* Pb2SSe (P4mm, tetragonal): PBEsol cell volume per atom 27 Å³/atom
* fcc La (Fm-3m), (001) surface, 15.4 Å film: LDA work function φ 3.0 eV; vs measured: La (P63/mmc): work function 3.3 eV (thermal work function)
* tetragonal MoO2: PBE (remark: doubtful) density of states N(E) averaged over approximately E_F ± 0.2 eV 0.306 states/eV per atom, spin polarisation of the electronic states near the Fermi level 67.96 %, largest atomic spin magnetic moment 1.146 μ_B
* CoNiSi4(101) (P4/mmm, tetragonal), film thickness 9.2 Å: BLYP (remark: doubtful: it includes the strain energy of another functional's geometry) E_surf 0.7 J/m^2
* AgSe (F-43m, cubic), Cd incorporated on the Ag sublattice, 1 out of 16: RPBE (remark: doubtful: it includes the strain energy of another functional's geometry) energy of substitution -1.4 eV
* ferroelectric orthorhombic HfO2(100), film thickness 5.2 Å: r2SCAN theoretical minimum direct band gap 4.604 eV; vs measured: bulk HfO2 (phase not stated): smallest direct gap 5.9 eV
* B6C3Se2S, sheet: r²SCAN+rVV10 (remark: doubtful) ionisation energy 4.6 eV
* PtNiSi2(100) (Pmn2_1, orthorhombic), film thickness 3.5 Å: PBE (remark: doubtful: it includes the strain energy of another functional's geometry) E_surf 1.7 J/m^2
* ThFe2CSi (Cmcm), neutral Si vacancy, 30-atom cell, from the pure elements: r2SCAN (remark: doubtful: it includes the strain energy of another functional's geometry) formation energy 1.9 eV
* NbC, (110) film, about 13 Å thick: WC density of states N(E) averaged over approximately E_F ± 0.2 eV 0.443 states/eV per atom
* AlGaSb2 (P-4m2): B3LYP (remark: doubtful: it includes the strain energy of another functional's geometry) enthalpy of mixing ΔH_mix from the F-43m end members GaSb and AlSb 2.285 meV/atom
* Pb5SSe2Te2 (R3m), (11-20) surface, 8.8 Å film: PBEsol average nearest-neighbor distance 2.859 Å, extent of the slab's atomic coordinates along the surface normal 6.999 Å, shortest interatomic distance 2.736 Å
* In(0001) (P6_3/mmc, hexagonal), film thickness 5.5 Å: revPBE density of states N(E) averaged over approximately E_F ± 0.2 eV 0.727 states/eV per atom
* Zr3TiCo4Sb4 (P-43m, cubic): r2SCAN cell volume per atom 18 Å³/atom
* WMoS2Se2 (Pm, monoclinic), ultrathin sheet, layer count 2: r²SCAN+D3(BJ) hole conductivity effective mass (directional harmonic mean) 1.202 m_e
* InSe (R3m, rhombohedral), ultrathin sheet, layer count 3: HSE03 theoretical minimum direct band gap 1.412 eV; vs measured: bulk InSe (rhombohedral, R3m): smallest direct gap 1.35 eV